{"formula": "AlGa2N3", "sg": "No. 44", "case": "neutral V_Ga, pure-element reservoirs, 30-atom supercell", "xc": "DFT (PBE)", "remark": "doubtful: it includes the strain energy of another functional's geometry", "defect formation enthalpy ΔH_f [eV]": 6.88}
{"formula": "C4Hf3Mo", "sg": "No. 166", "case": "neutral V_C (next to 6 Hf), pure-element reservoirs, 32-atom supercell", "xc": "DFT (PBE)", "remark": "doubtful: it includes the strain energy of another functional's geometry", "defect formation enthalpy ΔH_f [eV]": 1.55}
{"formula": "Al6N5P", "sg": "No. 8", "case": "neutral V_Al (site 1 of 6), pure-element reservoirs, 36-atom supercell", "xc": "DFT (PBE)", "defect formation enthalpy ΔH_f [eV]": 1.91}
{"formula": "wurtzite SiGe", "sg": "P63mc", "case": "neutral Ge vacancy, 36-atom cell, Ge-rich", "xc": "DFT-LDA", "remark": "doubtful: it includes the strain energy of another functional's geometry", "defect formation enthalpy ΔH_f [eV]": 3.58}
{"formula": "Pb4SnSe4Te", "sg": "Cm", "case": "neutral Sn-on-Se antisite (site 4 of 4), 30-atom cell, from the pure elements", "xc": "PET-OMat-S (machine-learned potential)", "defect formation enthalpy ΔH_f [eV]": 2.11}
{"formula": "B2CrNb2", "sg": "No. 127", "case": "neutral V_Nb, pure-element reservoirs, 30-atom supercell", "xc": "r2SCAN meta-GGA", "remark": "doubtful: it includes the strain energy of another functional's geometry", "defect formation enthalpy ΔH_f [eV]": 5.95}
{"formula": "C", "sg": "No. 227", "case": "neutral V_C, pure-element reservoirs, 54-atom supercell", "xc": "r2SCAN meta-GGA", "defect formation enthalpy ΔH_f [eV]": 6.44, "expt.": "C (graphite, P63/mmc): vacancy formation energy = 7 eV"}
{"formula": "CuNaSe", "sg": "No. 129", "case": "neutral V_Na, pure-element reservoirs, 24-atom supercell", "xc": "DFT (PBE)", "remark": "doubtful: it includes the strain energy of another functional's geometry", "defect formation enthalpy ΔH_f [eV]": 1.19}
{"formula": "PdSSe", "sg": "No. 14", "case": "neutral V_S, pure-element reservoirs, 24-atom supercell", "xc": "rVV10", "defect formation enthalpy ΔH_f [eV]": 2.03}
{"formula": "Ni2ScSi2", "sg": "No. 139", "case": "neutral Si_Ni, pure-element reservoirs, 25-atom supercell", "xc": "PET-OMat-S (machine-learned potential)", "defect formation enthalpy ΔH_f [eV]": 1.17}
{"formula": "zinc-blende TeZn", "case": "neutral V_Te, 32-atom supercell, Te-rich conditions", "xc": "DFT (PBEsol)", "defect formation enthalpy ΔH_f [eV]": 3.11}
{"formula": "Zr2S3Se", "sg": "P3m1", "case": "neutral Se-on-S antisite (site 3 of 3), 24-atom cell, from the pure elements", "xc": "DFT-LDA", "remark": "doubtful: it includes the strain energy of another functional's geometry", "defect formation enthalpy ΔH_f [eV]": 0.60}
{"formula": "B2 MgTl", "case": "neutral V_Mg, 32-atom supercell, Tl-rich conditions", "xc": "PET-MAD-S 1.6 (machine-learned potential)", "defect formation enthalpy ΔH_f [eV]": 0.08}
{"formula": "Al6CoCu2Ni", "sg": "No. 156", "case": "neutral V_Al (next to 3 Cu and 3 Ni), pure-element reservoirs, 30-atom supercell", "xc": "r2SCAN meta-GGA", "defect formation enthalpy ΔH_f [eV]": 2.38}
{"formula": "MoSe8W3", "sg": "No. 25", "case": "neutral Mo_Se (site 1 of 4), pure-element reservoirs, 24-atom supercell", "xc": "SevenNet-0 (machine-learned potential)", "remark": "doubtful: it includes the strain energy of another functional's geometry", "defect formation enthalpy ΔH_f [eV]": 3.79}
{"formula": "delafossite AgInO2", "case": "neutral V_In, pure-element reservoirs, 28-atom supercell", "xc": "SevenNet-l3i5 (machine-learned potential)", "defect formation enthalpy ΔH_f [eV]": 6.25}
{"formula": "Fe6PdPt", "sg": "No. 123", "case": "neutral Pd_Fe (site 2 of 2), pure-element reservoirs, 32-atom supercell", "xc": "DFT (PBEsol)", "defect formation enthalpy ΔH_f [eV]": -0.24}
{"formula": "IrPtSi2", "sg": "No. 11", "case": "neutral Si_Ir, pure-element reservoirs, 32-atom supercell", "xc": "DFT (PBE)", "defect formation enthalpy ΔH_f [eV]": 3.02}
{"formula": "Heusler Ag2LiSn", "case": "neutral V_Sn, pure-element reservoirs, 32-atom supercell", "xc": "DFT (PBE)", "remark": "doubtful: it includes the strain energy of another functional's geometry", "defect formation enthalpy ΔH_f [eV]": 1.04}
{"formula": "C2NbSi", "sg": "No. 186", "case": "neutral H_i, pure-element reservoirs, 32-atom supercell", "xc": "DFT (PBEsol)", "remark": "doubtful: it includes the strain energy of another functional's geometry", "defect formation enthalpy ΔH_f [eV]": -0.44}
{"formula": "GaAlP2", "sg": "P-4m2", "case": "neutral Ga vacancy, 32-atom cell, from the pure elements", "xc": "DFT-LDA", "defect formation enthalpy ΔH_f [eV]": 4.45}
{"formula": "C15 Mo2Zr", "case": "neutral V_Zr, 24-atom supercell, Mo-rich conditions", "xc": "vdW-DF-cx", "remark": "doubtful: it includes the strain energy of another functional's geometry", "defect formation enthalpy ΔH_f [eV]": 5.50}
{"formula": "CHfNZr", "sg": "No. 123", "case": "neutral V_Zr, pure-element reservoirs, 32-atom supercell", "xc": "DFT (PBEsol)", "defect formation enthalpy ΔH_f [eV]": 5.42}
{"formula": "CoNa2O4Sn", "sg": "No. 12", "case": "neutral V_Sn, pure-element reservoirs, 32-atom supercell", "xc": "r2SCAN+rVV10", "remark": "doubtful: it includes the strain energy of another functional's geometry", "defect formation enthalpy ΔH_f [eV]": 5.34}